Within HSE06, an interstitial H2 molecule in amorphous In-Ga-Zn oxide (In:Ga:Zn = 3:1:1) (remark: a learned potential made the glass; not checked against measurements) is found to have a σ of the lowest single-step E_a over void-adjacent sites (H2 → M–H + O–H, q = 0) of 0.19 eV and a scatter (one standard deviation) among sites beside voids of the barrier for the easiest single jump of H2 to another position in charge state 0 of 0.56 eV.
Within transition-state theory on r²SCAN+rVV10, the reaction [C6H5N]H* + Ru(EtCp)2 → [C6H5N]Ru(EtCp)* + EtCpH (Ru(EtCp)2 = bis(ethylcyclopentadienyl)ruthenium) at a full inhibitor layer of aniline (bound by aniline + OH* → C6H6N* + H2O; 3.9 per nm²), less one molecule per cell, on amorphous Ta2O5 with 4.7 OH per nm² (1.27 nm² cell, gas at 10 Pa) (remark: not checked against measurements; crowded by its periodic images; one patch of a glass that a learned potential made; the slab has a lower form; with estimated vibrations) is found to have a log10(net TOF / s⁻¹) at 150 °C, without competing reactions of -25.9, a log10(net TOF / s⁻¹) at 250 °C, without competing reactions of -21.4 and a log10(net TOF / s⁻¹) at 350 °C, without competing reactions of -18.3.
Within transition-state theory on HSE06-D3(BJ)//r²SCAN+rVV10, the reaction N-H* + Hf(MeCp)2Me(OMe) → N-Hf(MeCp)2(OMe)* + CH4 (Hf(MeCp)2Me(OMe) = methoxo(methyl)bis(methylcyclopentadienyl)hafnium) on amorphous Si3N4 with 4.3 NH2 and 4.3 NH per nm² (1.16 nm² cell, gas at 10 Pa) (remark: r2SCAN+rVV10 missed its lab check on sticking probabilities; its edge-sharing tetrahedra may be unusually reactive; one patch of a glass that a learned potential made; the slab has a lower form; with estimated vibrations) is found to have a decadic logarithm of the rate coefficient in s⁻¹ for reaction out of the adsorbed state at 250 °C of 1.2.
the tetragonal (P42/nmc) phase of Hf0.5Zr0.5O2 doped with Sr on 3.12% of cation sites, with 1.56% of the O sites vacant for charge compensation (Zr16Hf15SrO63 SQS supercell, one configuration, matched to the polar phase's (111) plane at +3% biaxial strain, own lowest-energy orientation) was studied in r²SCAN (remark: not checked against measurements; the tetragonal cell is distorted, and is tetragonal only on average), where its mean optical dielectric constant equals 4.74.